NpOSe [P4/nmm, No. 129], uniaxially strained by +2.4% along [100]
functional: PBEsol+SOC
largest single-site spin moment (m_max): 2.806 Bohr magnetons
largest orbital moment magnitude on any atom: 2.417 Bohr magnetons

Sr2UCoO6 [Fm-3m]
functional: HSE06
largest single-site spin moment (m_max): 2.631 Bohr magnetons

LuFeNO [P4/mmm, No. 123], parallel spins
functional: HISS
largest single-site spin moment (m_max): 3.570 Bohr magnetons

scandium chromium aluminum oxide ScCr2AlO6 [R3, No. 146], uniaxially strained by +0.8% along [0001]
functional: PBEsol+SOC
largest single-site spin moment (m_max): 2.801 Bohr magnetons
largest orbital moment magnitude on any atom: 0.029 Bohr magnetons

manganese hexafluorotitanate [Fm-3m, No. 225], -1.5% biaxial strain parallel to (111)
functional: LDA
largest single-site spin moment (m_max): 4.397 Bohr magnetons

calcium copper oxide CaCu3O4 [Cmmm, No. 65]
functional: r²SCAN+D3(BJ)
largest single-site spin moment (m_max): 0.573 Bohr magnetons

orthorhombic bismuth ferrite, under an applied pressure of 6 GPa
functional: HSE06
remark: not the ground state
largest single-site spin moment (m_max): 4.237 Bohr magnetons
observed: BiFeO3 (R3c) at ambient pressure: ordered moment 3.8 μB (for Fe, approximate)

lead molybdenum fluoride PbMoF6 [P312, No. 149]
functional: PBEsol
largest single-site spin moment (m_max): 1.677 Bohr magnetons
relative energy E_rel (reference: R-3m structure): -20.75 meV/atom

Pr2Zr2O5S2 [I4/mmm]
functional: HSE06
largest single-site spin moment (m_max): 1.902 Bohr magnetons

Ni2VPO7 [Cm], spins parallel
functional: N12
remark: doubtful: the cell isn't fully relaxed
largest single-site spin moment (m_max): 1.506 Bohr magnetons

CsCrSb2S7 [C2, No. 5], up-up-down spin configuration
functional: SCAN0
largest single-site spin moment (m_max): 2.978 Bohr magnetons

zirconium manganese oxide ZrMnO4 [P2_1/c, No. 14]
functional: optB88-vdW
largest single-site spin moment (m_max): 2.612 Bohr magnetons